[r2SCAN + Landauer transport] metal/barrier/metal stack of fcc Ir(111), 4 atomic planes of NaCl-structure HfN(001), and fcc Ir(111), listed from the bottom up, matched at 5:3:5 surface cells, strained by up to 2.7%, each crystal's close-packed rows turned from the last one's by 14° then 14°, the two leads aligned (remark: this method missed its lab check on sharp joins of pure metals; an idealized interface): specific resistance = 25.8 fΩ m², mean electron reflection probability = 98.0 %, Landauer conductance per area = 0.03803 ×10¹⁵ S/m²
[HISS] interstitial O in amorphous In-Zn oxide (In:Zn = 1:1), at a site where it rests at charge 0 as a peroxide ion, with O bonded to Zn at 2.12 Å, In at 2.19 Å, and O bonded to In at 2.25 Å, In at 2.34 Å, In at 2.55 Å (remark: a learned potential made the glass; not checked against measurements, and a related check on crystals missed; a single hole may be bound too weakly; one site in one model; includes a lasting rearrangement of the glass): effective correlation energy U = -1.32 eV
[r2SCAN+rVV10] shorted metal-ferroelectric-metal structure of Pca2_1 Hf0.5Zr0.5O2(001) with Ti-terminated TiN(111) as top and bottom electrodes, 8 cation planes thick, ordered alloy, rock-salt TiN strained to fit the film, abrupt single-domain model, polarization counted from cubic fluorite, with 1/2 F added for each outermost cation at its top interface, polarized toward the top interface, at the interface that the polarization points away from (remark: not checked against measurements): distance from the film's outermost cations to the electrode's first plane = 2.78 Å, buckling of the electrode's first plane = 0.17 Å, Bader charge of the nearer half of the electrode = 6.14 e/nm², mean Bader charge of the film's outermost O = -1.40 e, greatest height of the film's O beyond its outermost cations = 1.67 Å
[RPBE on r2SCAN+rVV10 geometries] isolated Au atom on unsupported graphene with a carbon divacancy (remark: not checked against measurements; leaving the opening costs more): barrier to pass through the sheet from where it lands = 0.00 eV